Computed values

- HfTi2GeO8 [Pmm2], Sb substituting for Ge, 1 in 4: HSE06 (remark: doubtful: it includes the strain energy of another functional's geometry) substitution energy E_sub 1.9 eV
- Sc2TiB6 [P-31m], Zr substituting for Sc, 1 in 12: PBEsol substitution energy E_sub -0.5 eV
- rhombohedral GeSi₁₁ [R3, #146], substitutional tin on the germanium site, 1-in-4 replacement: r²SCAN substitution energy E_sub 0.5 eV
- triclinic ordered GaTe₀.₃₇₅S₀.₆₂₅ [P1, #1], substitutional phosphorus on the sulfur site (site 4 of 5), 1-in-10 replacement: PET-OMat-S+D3(BJ) (machine-learned potential) substitution energy E_sub 1.3 eV
- layered perovskite K₂ZnF₄, substitutional oxygen on the fluorine site (6-fold site), 1-in-20 replacement: r2SCAN+D3(BJ)-ATM substitution energy E_sub 3.8 eV
- monoclinic SnSi₃CGe₃ [Pm, #6], substitutional bismuth on the germanium site (site 3 of 6), 1-in-12 replacement: PBEsol substitution energy E_sub 1.4 eV
- CaAg6Ga4 [P-6m2], Ge substituting for Ga (9-fold site), 1 in 12: PET-OMat-S (machine-learned potential) substitution energy E_sub 0.4 eV
- tetragonal FePt₃ [P4/mmm, #123], substitutional sodium on the iron site, 1-in-8 replacement: MACE-MPA-0 (machine-learned potential) substitution energy E_sub 0.4 eV